Computed values

[r2SCAN+rVV10] initially bare 4H-SiC(11-20), after adsorbing 14.9 O per nm², 1.07 nm² cell (remark: a lower structure may exist; a rebuilt layer, which a real surface needn't reach; this method missed its lab check on level shifts): surface-modification-induced change in vacuum level relative to the electrostatic potential at the slab center = 0.82 eV